According to PBEsol, InGa5P6 (Pmm2) has a total (electronic + ionic) dielectric constant of 13.0.
At the PBEsol level, Hf$_2$SiGeO$_8$ (I-4m2) shows a total (electronic + ionic) dielectric constant of 13.2.
At the PBEsol level, Mg$_2$CdZnS$_4$ (Cm) shows a total (electronic + ionic) dielectric constant of 8.0.
At the PBEsol level, BeZn3SeTe3 (Cm) (remark: doubtful) shows a total (electronic + ionic) dielectric constant of 10.5.
According to PBEsol, AlSiS$_3$ (P-31m) has a total (electronic + ionic) dielectric constant of 11.6.
According to PBEsol, BaHCl$_2$ (P2/m) has a total (electronic + ionic) dielectric constant of 8.3.
In the lab, CsF (Fm-3m) shows a static permittivity of 8.108 (300 K). According to PBEsol, NaCl-type caesium fluoride has a total (electronic + ionic) dielectric constant of 10.0.
According to PBEsol, ordered Al$_{0.75}$In$_{0.25}$O (Amm2) has a total (electronic + ionic) dielectric constant of 9.5.
At the PBEsol level, YLuH2O2S2 (Pm) shows a total (electronic + ionic) dielectric constant of 13.0.
At the PBEsol level, Ca4ZnCdN4 (Cmmm) (remark: doubtful) shows a total (electronic + ionic) dielectric constant of 16.3.
According to r²SCAN, Y3In3SeS5 (Cm) (remark: doubtful: this method may have relaxed the cell to another structure than the given one) has a total (electronic + ionic) dielectric constant of 21.0.
At the PBEsol level, francium potassium aluminum chloride (Fr2KAlCl6) (Fm-3m) shows a total (electronic + ionic) dielectric constant of 7.6.
According to PBEsol, Rb$_3$K$_2$CuAs$_2$ (R-3m) (remark: doubtful) has a total (electronic + ionic) dielectric constant of 14.9.
According to PBEsol, SnPb$_2$P$_2$Se$_6$ (P3) (remark: doubtful) has a total (electronic + ionic) dielectric constant of 37.0.
At the PBEsol level, Rb3NbS2Te2 (Fmm2) shows a total (electronic + ionic) dielectric constant of 8.1.
According to PBEsol, Cs$_4$PdPtTe$_4$ (C2/m) (remark: doubtful) has a total (electronic + ionic) dielectric constant of 10.6.